{"formula": "Mn2GaAl(AsO4)4", "sg": "C2", "xc": "r²SCANh", "remark": "the magnetic order is undecided", "largest atomic moment [μB]": 3.20, "magnetisation [T]": 0.27, "lead of parallel spins over the best other order [meV per magnetic atom]": 0.0}
{"formula": "GaSnF7", "sg": "#20", "xc": "r²SCAN+U+rVV10", "density [g/cm³]": 4.97}
{"formula": "Sr4Fe6O12Te", "sg": "I-43m", "xc": "r²SCAN", "formation energy [eV/atom]": -2.13}
{"formula": "RuVO5", "sg": "#2", "xc": "r²SCAN+rVV10", "density [g/cm³]": 5.36, "energy above competing phases [meV/atom]": 24, "cohesive energy [eV/atom]": 5.46}
{"formula": "MgCdGe2P4", "sg": "#82", "case": "light: 520, lifetime: 1, gap: HSE06, bands: semilocal", "xc": "AMSET (on r²SCAN's bands)", "mobility of electrons in the cell [cm²/(V s)]": 395.6, "mobility of holes in the cell [cm²/(V s)]": 221.7}
{"formula": "PdHf2O6", "sg": "P-31c", "xc": "r²SCAN", "density [g/cm³]": 8.77, "energy above competing phases [meV/atom]": 102, "cohesive energy [eV/atom]": 6.35}
{"formula": "Ni2N", "sg": "#123", "xc": "r²SCAN", "density [g/cm³]": 7.79, "energy above competing phases [meV/atom]": 95, "cohesive energy [eV/atom]": 4.61, "states at Fermi level [per eV per atom]": 0.66}
{"formula": "Ga2GeO5", "sg": "C2/m", "xc": "r²SCAN", "calculated band gap [eV]": 3.44}